cadmium silicon phosphide (I-42d, No. 122) was studied in PBE0 (remark: the highest of several in any direction), where its ω$_{LO}$(Γ) equals 518 cm⁻¹.
chalcopyrite copper indium sulfide was studied in r2SCAN+rVV10 (remark: the highest of several in any direction), where its ω$_{LO}$(Γ) equals 344 cm⁻¹.
Within r2SCAN0, HT-lithium cobalt oxide (remark: the highest of several in any direction) is found to have an ω$_{LO}$(Γ) of 770 cm⁻¹.
lithium trivanadate (P2$_1$/m, No. 11) was studied in DFT (r2SCAN) (remark: the highest of several in any direction), where its ω$_{LO}$(Γ) equals 1065 cm⁻¹.
rutile-type manganese(II) fluoride was studied in BLYP (remark: the highest of several in any direction), where its ω$_{LO}$(Γ) equals 440 cm⁻¹.
Within RPBE, perovskite potassium cobalt fluoride (Pm-3m, No. 221) (remark: the highest of several) is found to have an ω$_{LO}$(Γ) of 419 cm⁻¹.
Within HSE06+D3, Cr2O3 (R-3c) (remark: the highest of several in any direction) is found to have an ω$_{LO}$(Γ) of 770 cm⁻¹.
Within r2SCANh, rock-salt indium monotelluride (remark: the same as its TO mode, since it is a metal in this method) is found to have an ω$_{LO}$(Γ) of 80.9 cm⁻¹.
Measurements on EuS (Fm-3m) find a zone-centre LO phonon of 278 cm⁻¹ (cubic, 2 K, IR measurement). Within DFT (PBE), rock-salt europium sulfide (remark: the same as its TO mode, since it is a metal in this method) is found to have an ω$_{LO}$(Γ) of 196 cm⁻¹.
Within PBE0, pyrope (Mg$_3$Al$_2$Si$_3$O$_{12}$) (remark: the highest of several) is found to have an ω$_{LO}$(Γ) of 1064 cm⁻¹.
ferroelectric sodium nitrite was studied in DFT (PBEsol) (remark: the highest of several in any direction), where its ω$_{LO}$(Γ) equals 1365 cm⁻¹.
kyawthuite (bismuth antimonate) was studied in PBE+D3 (remark: the highest of several in any direction), where its ω$_{LO}$(Γ) equals 709 cm⁻¹.
Within revPBE+D3, K2SO4 (Pnma) (remark: the highest of several in any direction) is found to have an ω$_{LO}$(Γ) of 1142 cm⁻¹.
ZnAl2O4 spinel (Fd-3m) was studied in HSEsol (remark: the highest of several), where its ω$_{LO}$(Γ) equals 850 cm⁻¹.
tetrapotassium hexaniobate (Pna2$_1$, No. 33) was studied in DFT (LDA) (remark: the highest of several in any direction), where its ω$_{LO}$(Γ) equals 946 cm⁻¹.
Within B3LYP, zirconium trisulfide (P2$_1$/m, No. 11) (remark: it relaxed far from the starting structure; the highest of several in any direction) is found to have an ω$_{LO}$(Γ) of 536 cm⁻¹.
zinc tungstate (P2/c, No. 13) was studied in DFT (r2SCAN) (remark: the highest of several in any direction), where its ω$_{LO}$(Γ) equals 897 cm⁻¹.
M-type hexaferrite BaFe$_{12}$O$_{19}$ was studied in r2SCAN+U (remark: the highest of several in any direction; with HSE06's ε∞), where its ω$_{LO}$(Γ) equals 707 cm⁻¹.
Within DFT (LDA), cesium silver bismuth bromide double perovskite (remark: the highest of several) is found to have an ω$_{LO}$(Γ) of 190 cm⁻¹.
perovskite potassium copper fluoride (I4/mcm, No. 140) was studied in PBE+D3 (remark: the highest of several in any direction), where its ω$_{LO}$(Γ) equals 477 cm⁻¹.
zircon-type LuVO4 (I41/amd) was studied in hybrid DFT (HSE06) (remark: the highest of several in any direction), where its ω$_{LO}$(Γ) equals 995 cm⁻¹.
spinel zinc thiochromite (Fd-3m, No. 227) was studied in HSE06+D3 (remark: D3 may have made this false; the highest of several), where its ω$_{LO}$(Γ) equals 413 cm⁻¹.
Within DFT (LDA), spinel cadmium chromite (remark: the highest of several) is found to have an ω$_{LO}$(Γ) of 643 cm⁻¹.
As measured, CdS (P63mc) has a zone-centre LO phonon of 304 cm⁻¹ (wurtzite, A1). Within r2SCAN0, hexagonal cadmium sulfide (remark: the highest of several in any direction) is found to have an ω$_{LO}$(Γ) of 306 cm⁻¹.